DFT results

Zr₂PdAu in P4/mmm by r2SCAN → lowest optical phonon at the zone centre (negative if imaginary) 54.87 cm⁻¹
Zr₆Ti₄CuAg in I4/mmm by HSE06 → lowest optical phonon at the zone centre (negative if imaginary) 76.73 cm⁻¹
PdPtSi₂ in Pmc2₁ by PET-OMat-S (machine-learned potential) → lowest optical phonon at the zone centre (negative if imaginary) 34.95 cm⁻¹
1T-HfSe₂ in P-3m1, uniaxial strain ∥ [1-100]: -1.6% by HSE06+D3 → lowest optical phonon at the zone centre (negative if imaginary) 104.5 cm⁻¹
Cs₃WO₃F₃ in R3 by r2SCAN → lowest optical phonon at the zone centre (negative if imaginary) 40.04 cm⁻¹, mean electronic relative permittivity 2.595, long-wavelength refractive index (mean over directions) 1.611, birefringence (extraordinary less ordinary index) -0.056
CaLaSe₂ in P4/mmm by LDA → lowest optical phonon at the zone centre (negative if imaginary) 80.05 cm⁻¹
Ti₂ZrC in C2/m by r2SCAN → lowest optical phonon at the zone centre (negative if imaginary) -26.46 cm⁻¹
Ti₃MoIr₂ in Cmmm, +1% (001) biaxial strain, out-of-plane dimension fixed by MACE-MPA-0 (machine-learned potential) → lowest optical phonon at the zone centre (negative if imaginary) 82.22 cm⁻¹
CdFe2SiP in I4mm by r2SCAN → lowest optical phonon at the zone centre (negative if imaginary) 112.4 cm⁻¹
NaZn2AlTe4 in I-42m by r2SCAN → lowest optical phonon at the zone centre (negative if imaginary) 43.09 cm⁻¹, mean electronic relative permittivity 6.573, long-wavelength refractive index (mean over directions) 2.564
In₄BAs₅ in R3m, at the lattice parameters of In₄BSb₅ by PBEsol → lowest optical phonon at the zone centre (negative if imaginary) -63.15 cm⁻¹
NbTaW in Imma by r2SCAN → lowest optical phonon at the zone centre (negative if imaginary) 106.0 cm⁻¹